Calculated properties

Within vdW-DF2, EtCpH adsorbed on bare Cu(111) (adsorbed as the whole molecule, 1.14 per square nanometre) (remark: the same calculation in r2SCAN+rVV10 missed its lab check) is found to have an adsorption energy E_ads (negative = exothermic) of -0.60 eV.
SiH2I2 precursor or reactant on an unpassivated β-Ga2O3(010) surface (adsorbed as the whole molecule, 0.73 per square nanometre) was studied in HSE06-D3//r2SCAN+rVV10 (remark: not checked against measurements; partly dissociated, with a bond stretched by over 18%; the surface is metastable, as it has a lower form; at best metastable, as a reacted form is lower in r2SCAN+rVV10), where its adsorption energy E_ads (negative = exothermic) equals -2.18 eV.
Within r2SCAN+rVV10, atomic N adsorbed on Si0.5Ge0.5(100), with OH on each dimer's Si and H on its Ge, on alternate sides of the row (surface coverage 0.82 /nm²) (remark: not checked against measurements; the gap nearly closes, so it's sensitive to the cell and method; one random arrangement of the alloy; a bond of the surface opens) is found to have an adsorption energy E_ads (negative = exothermic) of -4.60 eV and an Ead referenced to 0.5 N2 of 0.19 eV.
(2,4-dimethylpentadienyl)(ethylcyclopentadienyl)ruthenium adsorbed on hydroxylated anatase TiO2(001), with 4.7 terminal OH per nm² (adsorbed as the whole molecule, 0.78 per square nanometre) was studied in RPBE-D3//r2SCAN+rVV10 (remark: not checked against measurements; the real surface's reconstruction is left out), where its adsorption energy E_ads (negative = exothermic) equals -1.22 eV.
Within rev-vdW-DF2//r2SCAN+rVV10, HF adsorbed on hydroxylated wurtzite ZnO(0001), with 5.6 bridging OH per nm² (coverage 0.92 per nm², intact) (remark: not checked against measurements; the slab has an unscreened polarization field; at best metastable, as a reacted form is lower in r2SCAN+rVV10) is found to have an adsorption energy E_ads (negative = exothermic) of -0.38 eV.
Within rev-vdW-DF2, CH3F* on Si-terminated CoSi2(111) (remark: this method missed its lab check) is found to have an E_ads (negative if bound) of -0.19 eV and a formation energy relative to CH4(g), HF(g) and H2(g) of 0.93 eV.
XeF2/Si(110):H, with each top-layer Si bonded to a single H (adsorbed as the whole molecule, 0.80 per square nanometre) was studied in r2SCAN+rVV10 (remark: not checked against measurements; at best metastable, as a reacted form is lower in r2SCAN+rVV10), where its adsorption energy E_ads (negative = exothermic) equals -0.23 eV.
Within r2SCAN+rVV10//rev-vdW-DF2, RuF3* on Al-terminated RuAl(100) (remark: the same calculation in rev-vdW-DF2 missed its lab check; some starts fell apart, so it may be short-lived) is found to have an E_ads (negative if bound) of -6.31 eV and an E_form (ref. Ru(s), HF(g), H2(g)) of -2.29 eV.
Within r2SCAN+rVV10//rev-vdW-DF2, Ni(Me-amd)2 adsorbed on Al/Ni-terminated NiAl(110) precovered with 21.9 Ni per nm² (1.64 nm² cell, Me-amd: N,N'-dimethylacetamidinate) (remark: the same calculation in rev-vdW-DF2 missed its lab check on clean surfaces; the surface itself rearranges; may include the slab's own magnetism; the program warned about an electronic state) is found to have an E_ads (negative if bound) of -4.18 eV.
HF/Ge(110):H, with each top-layer Ge bonded to a single H (adsorbed as the whole molecule, 0.74 per square nanometre) was studied in ωB97M-V//r2SCAN+rVV10 (remark: not checked against measurements), where its adsorption energy E_ads (negative = exothermic) equals -0.13 eV.
AlMe2Cl adsorbed on β-Si3N4(10-10) with 4.5 NH2 and 4.5 NH per nm² (adsorbed as the whole molecule, 0.76 per square nanometre) was studied in RPA@PBEsol//r2SCAN+rVV10 (remark: not checked against measurements; counts from the monomer, though the vapour can be largely dimers), where its adsorption energy E_ads (negative = exothermic) equals -1.76 eV.
H2Se adsorbate on the clean (0001) surface of cobalt (adsorbed as the whole molecule, 1.19 per square nanometre) was studied in r2SCAN+rVV10 (remark: this method missed its lab check; a lower site may have been missed; at best metastable, as a reacted form is lower in r2SCAN+rVV10), where its adsorption energy E_ads (negative = exothermic) equals -0.73 eV.
O-precovered Ru(0001) (7.9 O per nm²) with adsorbed NH3 (lateral cell area: 1.02 nm²) was studied in optB88-vdW//rev-vdW-DF2 (remark: the same calculation in rev-vdW-DF2 missed its lab check on clean surfaces), where its E_ads (negative if bound) equals -1.44 eV and its ΔE_ads relative to the clean surface (positive = weaker adsorption) equals -0.27 eV.
HfCl4 adsorbed on bare hexagonal La2O3(0001) (coverage 0.83 per nm², intact) was studied in rev-vdW-DF2//r2SCAN+rVV10 (remark: not checked against measurements), where its adsorption energy E_ads (negative = exothermic) equals -2.43 eV.
GeCl4 adsorbed on fluorinated monoclinic HfO2(-111), with 18.3 F per nm² (coverage 0.76 per nm², intact) was studied in ωB97M-V//r2SCAN+rVV10 (remark: not checked against measurements; the surface is metastable, as it has a lower form), where its adsorption energy E_ads (negative = exothermic) equals -0.53 eV.
CH3CH2CH3 on Al/Sc-terminated Al3Sc(111) was studied in optB88-vdW//rev-vdW-DF2 (remark: the same calculation in rev-vdW-DF2 missed its lab check), where its E_ads (negative if bound) equals -0.44 eV and its E_f (vs. CH4(g), H2(g)) equals 0.90 eV.
O-precovered Mo(110) (10.7 O per nm²) with adsorbed H2 (lateral cell area: 1.12 nm²) was studied in optB88-vdW//rev-vdW-DF2 (remark: the same calculation in rev-vdW-DF2 missed its lab check on clean surfaces; the layer has a lower arrangement that the search missed), where its E_ads (negative if bound) equals -0.19 eV.
N-precovered Rh(111) (6.0 N per nm²) with adsorbed HCl (lateral cell area: 1.01 nm²) was studied in optB88-vdW//rev-vdW-DF2 (remark: the same calculation in rev-vdW-DF2 missed its lab check on clean surfaces; the layer has a lower arrangement that the search missed), where its E_ads (negative if bound) equals -0.56 eV and its ΔE_ads relative to the clean surface (positive = weaker adsorption) equals -0.21 eV.
Within rev-vdW-DF2, HCN on N/Ti-terminated TiN(100) (remark: this method missed its lab check) is found to have an E_ads (negative if bound) of -0.65 eV and a formation energy relative to CH4(g), NH3(g) and H2(g) of 2.56 eV.
Within rev-vdW-DF2, HI adsorbed on Al-terminated θ-CuAl2(001) precovered with 10.9 F per nm² (1.46 nm² cell) (remark: this method missed its lab check on clean surfaces; the surface itself rearranges; the layer rearranges into a lower form than its reference; the search may have missed a lower arrangement of the layer; may include a further rebuilding of the surface) is found to have an E_ads (negative if bound) of -0.03 eV.
Within rev-vdW-DF2, atomic hydrogen on the bare Pd(111) surface (surface coverage 0.95 /nm²) (remark: the same calculation in r2SCAN+rVV10 missed its lab check) is found to have an adsorption energy E_ads (negative = exothermic) of -3.01 eV and an Ead referenced to 0.5 H2 of -0.58 eV.
Zr(NEtMe)4 adsorbed on dried amorphous SiO2, with strained, exposed Si and 1.4 free OH per nm² (coverage 0.69 per nm², intact) was studied in HSE06-D3//r2SCAN+rVV10 (remark: the same calculation in r2SCAN+rVV10 missed its lab check; one small patch, and a learned potential made the glass; the surface is metastable, as it has a lower form; at best metastable, as a reacted form is lower in r2SCAN+rVV10), where its adsorption energy E_ads (negative = exothermic) equals -2.83 eV.
adsorbed CH4 on fluorinated bixbyite-phase In2O3(111) with a bridging F density of 3.4 nm⁻² (adsorbed as the whole molecule, 0.56 per square nanometre) was studied in ωB97M-V//r2SCAN+rVV10 (remark: not checked against measurements), where its adsorption energy E_ads (negative = exothermic) equals -0.31 eV.
MeNH2 adsorbed on bare Ir(111) (adsorbed as the whole molecule, 0.98 per square nanometre) was studied in RPBE (remark: the same calculation in r2SCAN+rVV10 missed its lab check), where its adsorption energy E_ads (negative = exothermic) equals -0.76 eV.
WF6 adsorbate on the clean (111) surface of aluminum (adsorbed as the whole molecule, 0.91 per square nanometre) was studied in r2SCAN+rVV10 in VASP (remark: this method missed its lab check; partly dissociated, with a bond stretched by over 18%; at best metastable, as a reacted form is lower in r2SCAN+rVV10), where its adsorption energy E_ads (negative = exothermic) equals -1.41 eV.
Within r2SCAN+rVV10//rev-vdW-DF2, Al(C2H5)I2 adsorbed on Al-terminated Al3Ti(110) (remark: the same calculation in rev-vdW-DF2 missed its lab check) is found to have an E_ads (negative if bound) of -2.15 eV and a formation energy taking Al(s), CH4(g), HI(g) and H2(g) as the reference states of -2.61 eV.
Ti(OtBu)4 adsorbed on hydroxylated α-Al2O3(0001), with 15.3 bridging OH per nm² (adsorbed as the whole molecule, 0.73 per square nanometre) was studied in r2SCAN+rVV10 (remark: not checked against measurements), where its adsorption energy E_ads (negative = exothermic) equals -1.09 eV.
Within RPBE//rev-vdW-DF2, SiH2Cl2 adsorbate on Si-terminated RhSi(011) with the MnP structure (lattice axes b < a < c) (remark: the same calculation in rev-vdW-DF2 missed its lab check; some starts fell apart, so it may be short-lived) is found to have an E_ads (negative if bound) of 0.22 eV and a formation energy relative to HCl(g), SiH4(g) and H2(g) of -1.20 eV.
Within rev-vdW-DF2//r2SCAN+rVV10, BuPO3H2 adsorbed on hydroxylated monoclinic ZrO2(-111), with 4.5 bridging OH per nm² (adsorbed as the whole molecule, 0.75 per square nanometre) (remark: not checked against measurements; at best metastable, as a reacted form is lower in r2SCAN+rVV10) is found to have an adsorption energy E_ads (negative = exothermic) of -2.02 eV.
HF on Ni/Si-terminated NiSi(111) was studied in optB88-vdW//rev-vdW-DF2 (remark: the same calculation in rev-vdW-DF2 missed its lab check), where its E_ads (negative if bound) equals -0.26 eV.
SiCl3CH2CHCH2 on Co/Si-terminated CoSi(100) was studied in r2SCAN+rVV10//rev-vdW-DF2 (remark: the same calculation in rev-vdW-DF2 missed its lab check; an adsorbed state has a lower form, perhaps behind a barrier; the slab's lower magnetic state isn't used), where its E_ads (negative if bound) equals -1.84 eV and its energy of formation from CH4(g), SiH4(g), HCl(g) and H2(g) equals -1.17 eV.
Rh(acac)3 adsorbed on Al/Rh-terminated RhAl(110) (acac: acetylacetonate) was studied in rev-vdW-DF2 (remark: this method missed its lab check), where its E_ads (negative if bound) equals -1.08 eV and its formation energy taking Rh(s), CH4(g), H2O(g) and H2(g) as the reference states equals 15.64 eV.